Sc2NbN3 (#164) | r²SCAN | heat of formation: -1.90 eV per atom
NiO2 (Pnma) | r²SCAN+U+rVV10 | mh* along the lightest direction: 1.80 m₀ | effective hole mass mh* along the direction of largest mass: 6.02 m₀ | abs(Ev↑ − Ev↓): 0.00 eV | energy separation between the highest and second-highest valence bands at the VBM k-point: 0.34 eV
TlCu3In6SiTe13 (#1) | r²SCAN+rVV10 | cell volume per atom: 33.2 Å³ per atom
In4C6Te5 (P3) | HSE06 (remark: without spin-orbit coupling) | theoretical band gap: 0.05 eV
MoZnGa2Ge (C2/m) | r²SCAN | cell volume per atom: 19.8 Å³ per atom
Ti2Sn3O10 (#35) | HSE06 | theoretical band gap: 3.65 eV
InSbTe (#62), temperature: 600, bands: hse06, carriers: electrons, doping: 19 | strained cells' levels (r²SCAN, without spin-orbit coupling) | conduction-band deformation potential: 4.9 eV
(201) Li3NiIr5Zn surface (#8), non-spin-polarized | PBEsol | surface energy σ: 1.96 J m-2
BaMgTaN3 (#15) | r²SCAN | magnetization M: 0.00 μ_B/atom
Sc4TaNb3O16 (Pmm2) | r²SCAN, of the electrons alone, at long wavelengths | Δn: 0.075 | refractive index: 2.256
NiSn(BO3)2 (#148) | Boltzmann equation in r²SCAN+U (remark: without scattering by spins) | κL,max/κL,min at room temperature from the r²SCAN+U phonon BTE: 1.25 | minimum over directions of the lattice thermal conductivity κl at room temperature from Boltzmann transport using r2SCAN with a Hubbard U correction: 14.60 W m⁻¹ K⁻¹ | mean phonon thermal conductivity κph at room temperature calculated using r2SCAN with a Hubbard U correction: 17.1 W m⁻¹ K⁻¹
(210) RuRhAl2 surface (#225) | PBEsol | surface energy σ: 2.86 J m-2